compound & symmetry & case & method & remark & result \\
\hline
O vacancy with Mg in place of Hf beside it near the interface of amorphous HfO2 on amorphous In2O3 & - & 0.6 Å into the amorphous In2O3 from interface 1 & HSE & one site in one model & net spin magnetic moment in charge state -2 0.00 μ_B \\
non-crystalline In-Zn oxide of metal composition In:Zn = 2:1 & - & O atom (bonded to 3 In and 1 Zn; 2.91 Å from the defect) at an O vacancy holding one H (charge +1; as H on metal; the missing O was bonded to 3 In and 1 Zn; nearest metals In at 2.1 Å, In at 2.2 Å, In at 2.5 Å, Zn at 2.7 Å and In at 3.6 Å) & r²SCAN & not checked against measurements; a learned potential made the glass; includes a lasting rearrangement of the glass; without the cell's charged background, about 0.2 eV higher per unit of positive charge; with the core hole its sign may differ & ΔE$_{B}$(O 1s, initial state) with respect to the pristine-film O average -0.11 eV; ΔE$_{B}$(O 1s, initial state) with respect to the same site in the defect-free cell 0.08 eV \\
TiSi$_{2}$ & #70 & potassium diffusing by the vacancy mechanism, on Si's site, paired with a vacancy of Si, axes a < b < c, rich limits set by the pure elements or spontaneous vacancies, ignoring other compounds & optB86b-vdW on r2SCAN geometries & the same calculation in r2SCAN missed its lab check; diffusion in real samples may be far faster & Ti-rich activation energy for diffusion via equilibrium vacancies 1.97 eV; Si-rich activation energy for diffusion via equilibrium vacancies 2.80 eV \\
o-HfO$_{2}$ & #29 & pair made of interstitial hydrogen and nitrogen substituting for oxygen, charge +2, at a 3-fold site of O, C1 symmetry, local vibrational mode: the 3rd highest of 4, a bend or wag of H across its bond to N & PBEsol at r2SCAN's lattice & - & harmonic vibrational frequency 871 cm⁻¹ \\
non-crystalline Ga-Zn oxide of metal composition Ga:Zn = 1:1 & - & H atom (neighbours Zn at 1.66 Å (which has 4 O), Zn at 1.69 Å (4 O); nearest O at 2.58 and 2.69 Å) at interstitial H (charge -1; as H on metal; nearest metals Zn at 1.7 Å, Zn at 1.7 Å, Ga at 3.1 Å, Ga at 3.2 Å and Ga at 3.4 Å) & HSE06 on r2SCAN geometries & such values missed their lab check, which had only other elements; a learned potential made the glass; usually not the lowest form at this charge & ²H C_Q 0.084 MHz; η (EFG) 0.16 \\
adsorbate-free Rh(111) & - & band of the Mo-F stretch of F bonded to Mo (one mode per cell) at the reacting site after the step MoF6 → MoF5* + F*, 1.0 nm² cell & rev-vdW-DF2 & the product may have lower forms & average interatomic distance in the bonds that stretch 1.854 Å \\
t-Hf$_{0.5}$Zr$_{0.5}$O$_{2}$:Li (P42/nmc) with 6.25% Li on the cation sublattice and 4.69% charge-compensating V_O on the O sublattice & - & stress-free, one quasi-random Hf15Zr15Li2O61 cell & GGA-PBEsol & the same calculation in r2SCAN+rVV10 missed its lab check; the tetragonal cell is distorted, and is tetragonal only on average; the cell is held, and may deform if free; nearer to cubic than to tetragonal & mean static dielectric constant at fixed strain 28.7; lowest principal clamped static permittivity ε^S 25.3; intermediate principal component of the static permittivity tensor (clamped) 29.5; maximum principal value of the clamped static dielectric tensor (constant strain) 31.2 \\
amorphous Ga-Zn oxide (Ga:Zn = 1:2) & - & Zn atom (bonded to 4 O; 3.36 Å from the defect) at an O vacancy holding two H (charge 0; as two H on metals; the missing O was bonded to 1 Ga and 3 Zn; nearest metals Ga at 1.7 Å, Zn at 2.2 Å, Zn at 2.4 Å, Zn at 2.5 Å and Zn at 3.3 Å) & LAK on r2SCAN geometries & such values missed their lab check; a learned potential made the glass; includes a lasting rearrangement of the glass & ⁶⁷Zn NQCC (C_Q) 25.7 MHz \\